We ran ωB97X-D3(BJ) on the reactant complex for gas-phase abstraction from MoO2Cl2 by CH3 to give MoO2Cl and CH3Cl (doublet) and found that its r(Mo–Cl) of the scissile bond is 2.26 Å, its MBO(Mo–Cl) for the bond broken during the reaction is 0.99, its C–Cl separation for the bond created by the reaction is 3.29 Å and its C-Cl Mayer bond order (bond formed by the reaction) is 0.00. When the transition state for the gas-phase silylation reaction MoOCl4 + SiH4 → MoO(SiH3)Cl3 + HCl (singlet path) is calculated with ωB97X-V, the length of the Mo-Cl bond being cleaved is 2.68 Å, the Mayer bond index of the breaking Mo···Cl bond is 0.59, the length of the H-Si bond being cleaved is 1.73 Å, the Mayer bond index of the breaking H···Si bond is 0.33, the length of the forming Mo–Si bond is 2.84 Å and the Mayer bond order (MBO) of the Mo–Si bond being formed is 0.55. When an intermediate of the gas-phase ligand exchange MoOCl4 + Al(C2H5)3 → MoO(C2H5)Cl3 + Al(C2H5)2Cl (singlet, with both the old and the new bonds, off the path) is calculated with ωB97X-D3(BJ), the r(Mo–Cl) of the scissile bond is 2.48 Å, the MBO(Mo–Cl) for the bond broken during the reaction is 0.67, the r(Al–C) of the scissile bond is 2.07 Å, the MBO(Al–C) for the bond broken during the reaction is 0.62, the Mo–C separation for the bond created by the reaction is 2.59 Å and the Mo-C Mayer bond order (bond formed by the reaction) is 0.45. When MoCl5 + HN(CH3)2 → Mo(N(CH3)2)Cl4 + HCl (protonolysis, gas phase) is calculated with ωB97X-D3(BJ), the Mo–Cl bond distance (reacting bond, first reactant) is 2.28 Å, the Mo–Cl Mayer bond order in the first reactant (reacting bond) is 1.13, the Hirshfeld charge of Mo in the first reactant is 0.65 e, the reacting H-N bond distance in reactant 2 is 1.01 Å and the H–N Mayer bond order in the second reactant (reacting bond) is 0.98. We ran ωB97X-D3(BJ) on the entrance-channel complex of the gas-phase MoCl5 + c-(NHSiH2NHSiH2) → Mo(NHSiH2NHSiH2Cl)Cl4 reaction (doublet; second reactant: a molecular model of a silazane ring of two Si; surface modeled: silicon nitride) and found that its r(Mo–Cl) of the scissile bond is 2.31 Å, its MBO(Mo–Cl) for the bond broken during the reaction is 1.08, its r(Si–N) of the scissile bond is 1.81 Å, its MBO(Si–N) for the bond broken during the reaction is 0.84, its Mo–N separation for the bond created by the reaction is 2.22 Å and its Mo-N Mayer bond order (bond formed by the reaction) is 0.47. We ran ωB97X-D3(BJ) on the ligand redistribution MoOCl4(g) + SiH(CH3)3(g) → MoH(O)Cl3(g) + SiCl(CH3)3(g) and found that its Mo–Cl bond distance (reacting bond, first reactant) is 2.27 Å, its Mo–Cl Mayer bond order in the first reactant (reacting bond) is 1.09, its Hirshfeld charge of Mo in the first reactant is 0.82 e, its reacting Si-H bond distance in reactant 2 is 1.49 Å, its Si–H Mayer bond order in the second reactant (reacting bond) is 0.94 and its Hirshfeld partial charge on the Si atom of the second reactant is 0.36 e. We ran ωB97X-D3(BJ) on gaseous MoCl3(PMe3)2⁺ (triplet, cation of: trichlorobis(trimethylphosphine)molybdenum) and found that its distance between the central Mo atom and a coordinating Cl atom is 2.232 Å, its distance between the central Mo atom and a coordinating P atom is 2.526 Å, its Cl–Mo–Cl angle is 120 deg, its angle Cl-Mo-P is 90 deg and its P–Mo–P angle is 180 deg. When the transition state for the gas-phase abstraction reaction MoOCl3 + CH3 → MoOCl2 + CH3Cl (triplet path) is calculated with ωB97X-D3(BJ), the length of the Mo-Cl bond being cleaved is 2.26 Å, the Mayer bond index of the breaking Mo···Cl bond is 0.96, the length of the forming C–Cl bond is 2.40 Å and the Mayer bond order (MBO) of the C–Cl bond being formed is 0.28.